Calculated properties

r2SCAN meta-GGA run on delafossite copper indium oxide [R-3m] finished: net magnetic moment = 0.0 μB per atom
DFT (PBEsol) run on Sc₂Rh₅B₂Te [P4/mbm] finished: net magnetic moment = 0.0 μB per atom
r2SCAN meta-GGA run on NpOTe [P4/nmm] (remark: the magnetic order is undecided) finished: net magnetic moment = 0.0 μB per atom
r2SCAN meta-GGA run on KNa₂PO₄ [I-42m] finished: net magnetic moment = 0.0 μB per atom
r2SCAN meta-GGA run on Ru2Rh2Ga3Sn2 [Cmmm] finished: net magnetic moment = 0.0 μB per atom
r2SCAN meta-GGA run on WCrB6 [R3m] (remark: the magnetic order is undecided) finished: net magnetic moment = 0.0 μB per atom
r2SCAN meta-GGA run on La₃Pt₄Cu₄ [Immm] finished: net magnetic moment = 0.0 μB per atom
r2SCAN+rVV10 run on PbBiTcO₇ [P-3] finished: net magnetic moment = 0.0 μB per atom
r2SCAN meta-GGA run on Fe₃AlC [R-3m] finished: net magnetic moment = 0.0 μB per atom
r2SCAN+rVV10 run on LiLuTe₂ [I4₁/amd] finished: net magnetic moment = 0.0 μB per atom
HSE06 hybrid DFT run on RbSn₂Te₂Cl [Pmn2₁] finished: net magnetic moment = 0.0 μB per atom
r2SCAN+rVV10 run on Tl3SbS3 [R3m] finished: net magnetic moment = 0.0 μB per atom
r2SCAN meta-GGA run on KNdTi₂O₆ [P2/m] (remark: 4f moments left out) finished: net magnetic moment = 0.0 μB per atom
r2SCAN+rVV10 run on K₄AgBr₅ [R-3m] finished: net magnetic moment = 0.0 μB per atom
r2SCAN meta-GGA run on Rh₃TeS [R3] finished: net magnetic moment = 0.0 μB per atom
rev-vdW-DF2 run on Al₂SeS [R3m] finished: net magnetic moment = 0.0 μB per atom